| Compound | Space group | Theory | Result |
|---|---|---|---|
| NiPd4Zn3 | P4/mmm, tetragonal | r²SCAN | R(450 nm) 55 %; R(550 nm) 58 %; R(633 nm) 59 %; R(650 nm) 59 % |
| sodalite-type Sr4Al6O12Te | - | r²SCAN | average Sr Bader charge 1.63 e; average Al Bader charge 2.57 e; average O Bader charge -1.70 e; average Te Bader charge -1.50 e |
| Hf3Ti2Bi4 | C2/m, monoclinic | r²SCAN | Bi 6p orbital occupancy per atom 3.6; normalized first moment of the occupied Bi 6p projected density of states about EF -3.37 eV |
| La7Mo7O30 | R-3, rhombohedral | r2SCAN+U | O 2p orbital occupancy per atom 4.8; occupied O 2p band center relative to the valence band maximum -4.08 eV |